hydroxylated α-cristobalite SiO2(101) (single silanols, 4.9 OH/nm²), C atom (in C3H7Cl2HfO; bonded to H, O and 2 C) of the adsorbed product of the step O-HfCl3* + iPrOH → O-HfCl2(OiPr)* + HCl (earlier: HfCl4 binds at O-H and loses Cl as HCl), coverage 0.61 per nm² / r²SCAN ΔSCF on r²SCAN+rVV10 geometries (remark: not checked against measurements; the product may have lower forms) / core-level C 1s binding-energy shift (relative to C bonded to H, O and 2 C in gaseous iPrOH) -0.30 eV / initial-state part of the C 1s shift (relative to C bonded to H, O and 2 C in gaseous iPrOH) 0.58 eV / final-state (screening) part of the C 1s shift (relative to C bonded to H, O and 2 C in gaseous iPrOH) -0.88 eV